Calculated properties

## TiNb2Cu [P4mm], (110) face, 9.2 Å film
GGA-PBEsol results
calculated energy band gap: 0.00 eV

## L12 PtCu3, Cr-for-Cu substitution (Cr(Cu)), 1 in 24
r²SCAN results
D(E) averaged from about 0.4 eV below to about 0.4 eV above E_F: 0.428 states/eV per atom
electron spin polarization in an energy window around E_F: 14.35 %
net spin magnetic moment per cell: 3.593 Bohr magnetons
maximum spin magnetic moment on a single atom: 3.283 Bohr magnetons

## Co2Cu5 [C2/m], (100) face, 8.2 Å film
GGA-PBEsol results
E_vac − E_F: 4.79 eV

## Hf2CoSn [P21/m], (010) face, 3.6 Å film
HSE06 results
calculated energy band gap: 0.00 eV

## Ag2HgGeSeTe3 [Cm]
r²SCAN results
formation enthalpy: -0.15 eV/atom

## V3MoN4 [P-6m2]
RPA@r²SCAN results
energy of mixing ΔE_mix (reference states: MoN and VN, both in space group P-6m2): -27.79 meV atom⁻¹

## BaCaZnP2 [Cmc21]
HSE06 results
calculated width of the largest electronic gap close to E_F: 1.294 eV
calculated occupied-unoccupied gap: 1.294 eV

## Pd2Ag5 [C2/c]
r²SCAN results
lattice constant a: 12.70 Å
length of lattice vector b: 4.923 Å
lattice constant c: 7.414 Å
theoretical density: 10.79 g/cc
⟨d_NN⟩: 2.826 Å
conventional-cell β: 92.65 degrees